Calculated properties

SnMg3O4 (space group #166) / MS-PBEl (remark: doubtful: it includes the strain energy of another functional's geometry) / E_f -2.10 eV/atom
BaIn4As2 (space group #12) / r²SCAN / cell parameter a 11.85 angstrom / b lattice parameter 4.034 angstrom / c 9.204 angstrom / mass density 6.189 g cm⁻³ / mean NN distance 2.875 angstrom / β (conventional cell) 114.5 degrees